Q: What does HISS give for a Ge dangling bond, two Ge and one Si backbonds, near the SiO$_{2}$/Si$_{0.25}$Ge$_{0.75}$(001) interface with relaxed Si$_{0.25}$Ge$_{0.75}$ (0.5 Å into the Si0.25Ge0.75 from interface 2, total charge +1, reaction: Ge-H → bare Ge + H in a nearby bond) (remark: one path at one site in one model; the products have a lower arrangement; the same calculation in HSE06 missed its lab check)?
A: The energy of the final state relative to the neutral passivated site alone and a hole at the valence edge of Si0.25Ge0.75 is 1.94 eV.